Calculations on Ta₂TiSi₃C₆ (space group No. 156) (under biaxial strain of +1% in the (112̄0) plane) with HSE06 (remark: doubtful: the average over energy may be far from the value at the Fermi level itself, and can even change the other way) yield a DOS near EF (about ±0.4 eV) of 0.251 states/eV per atom.